Simulation summary

Task: estimate the r²SCAN result for SrAuAl3 (I4mm, #107).
Answer: net magnetic moment μ 0.00 Bohr magnetons per atom